Calculations on Al5 N1 P3 Sb1 (#160) with r²SCAN yield a mass density of 3.030 g/cm³, a mean nearest-neighbour distance of 2.266 Å, an a-axis length of 3.807 Å, a cell length c of 47.64 Å and an average nearest-neighbor distance at the 4-coordinate N site of 2.152 Å.

Calculations on Cu1 Hf1 Ta1 Zr1 (#139) with r²SCAN yield a mass density of 11.39 g/cm³, a mean nearest-neighbour distance of 2.847 Å, an a-axis length of 4.389 Å, a cell length c of 15.57 Å, an avg. distance from Zr to its 13 NNs of 3.032 Å and an avg. distance from Ta to its 13 NNs of 3.029 Å.

With r²SCAN, we obtain for Al3 Nb1 Ni1 W1 (#160) a mass density of 8.132 g/cm³, a mean nearest-neighbour distance of 2.533 Å, an avg. distance from W to its 16 NNs of 2.929 Å and an avg. distance from Nb to its 16 NNs of 2.929 Å.

Calculations on As2 Ba1 Mg1 Sr1 (#8) with r²SCAN yield a mass density of 4.290 g/cm³, a mean nearest-neighbour distance of 2.888 Å, an a-axis length of 17.11 Å, a b of 4.524 Å, a cell length c of 7.985 Å and an angle β between the conventional lattice vectors a and c of 90.60 degrees.

With r²SCAN, we obtain for Al3 Hg3 O2 S1 Sb3 (#8) a mass density of 5.696 g/cm³, a mean nearest-neighbour distance of 2.153 Å, an a-axis length of 7.586 Å, a b of 13.01 Å, a cell length c of 6.819 Å and an angle β between the conventional lattice vectors a and c of 105.5 degrees.

With HSE06, we obtain for KGaTe2 (I4/mcm) a mass density of 4.597 g/cm³, a mean nearest-neighbour distance of 2.867 Å, an a-axis length of 8.661 Å, a cell length c of 7.012 Å and an average nearest-neighbor distance at the 10-coordinate K site of 3.650 Å.

With r²SCAN, we obtain for Ni2InSn (P-6m2) a mass density of 8.501 g/cm³, a mean nearest-neighbour distance of 2.550 Å, an avg. distance from Sn to its 6 NNs of 2.602 Å and an avg. distance from In to its 6 NNs of 2.620 Å.

Calculations on Cd1 Mg2 Se6 Zn3 (#156) with HSE06 yield a mass density of 5.716 g/cm³, a mean nearest-neighbour distance of 2.700 Å, an a-axis length of 3.843 Å, a cell length c of 18.87 Å and an average nearest-neighbor distance at the 6-coordinate Se site of 2.720 Å.